r²SCAN+rVV10 run on amorphous Ta3N5, reaction Ta-N + NH3 → Ta-NH2 + H-N of one molecule with one Ta-N bond, at one 2.2 Å bond picked for a low transition state and for a low product, with the attacked Ta bonded to 6 N, and the leaving N to 3 Ta at angles of 94° and 172° to the bond, in the product (remark: a learned potential made the glass; other bonds change too; the attacked bond doesn't fully break) finished: d(Ta–N) between the attacked and leaving atoms = 2.29 Å, Ta–N distance (attacked atom to the molecule's N) = 2.17 Å, distance between the N of the molecule and the transferred H = 3.68 Å, distance between the leaving-group nitrogen and the transferring hydrogen = 1.03 Å